DFT results

crystal; symmetry; system; functional; remark; result
nickel; -; nickel-vacancy-assisted migration of nickel-site niobium; r²SCAN; -; "ΔEm for 3D migration 1.20 eV; highest transition state energy for dopant hopping 0.65 eV; diffusion activation energy Q 2.53 eV; energy of vacancy formation 1.52 eV; Eb(sol–vac) (attraction positive) 0.19 eV"
gallium sesquioxide; -; platinum diffusing interstitially, β-phase, q = 0; RPA+ on HSE06's orbitals; this method missed its lab check; migration barrier along [0 1 0] 0.92 eV
HfO2; -; S migration by the interstitial mechanism, polar orthorhombic, charge -2; r²SCAN; this method missed its lab check; migration barrier along [0 0 1] 1.16 eV
La2O3; P-3m1; Mo migration by the interstitial mechanism, hexagonal, charge +2; r²SCAN; "The lowest form's or the saddle's largest moves, in the smaller cell and then in HSE06, add up to over 0.8 Å, so HSE06's value is less sure; If the spin changes on the way, to 2 unpaired electrons, the barrier in r2SCAN could be as low as 2.43 eV; If the spin changes on the way, to 2 unpaired electrons, the barrier in HSE06 could be as low as 2.43 eV"; "migration energy in the (0 0 1) plane 2.87 eV; upper bound on the 3D migration barrier 3.54 eV"